{"formula": "Sr2Ir3Rh", "sg": "R-3m", "case": "neutral Sr vacancy, 24-atom cell, from the pure elements", "xc": "DFT-r2SCAN", "defect formation enthalpy ΔHf [eV]": 3.16}
{"formula": "In4PAs3", "sg": "Pmn21", "case": "(110) surface, 8.3 Å film", "xc": "HISS", "CBM depth below vacuum [eV]": 3.96}
{"formula": "AgAl4Ge2Y", "sg": "R-3m, no. 166", "case": "(10-10) face, 6.1 Å film", "xc": "EV93", "workfunction [eV]": 3.73}
{"formula": "CoFe2MnPt2", "sg": "P4mm, no. 99", "case": "(110) face, 7.4 Å film", "xc": "DFT-PBEsol", "⟨dNN⟩ [Å]": 2.471, "slab thickness between the outermost nuclei [Å]": 5.697, "shortest interatomic distance [Å]": 2.310}